DFT results

Compound	Space group	Method	Remark	Formation energy referenced to the P4/nmm phases of SrTaIr and BaTaIr [meV/atom]
Ba₃SrTa₄Ir₄	I4mm, tetragonal	r2SCAN-L	doubtful: it includes the strain energy of another functional's geometry	1.623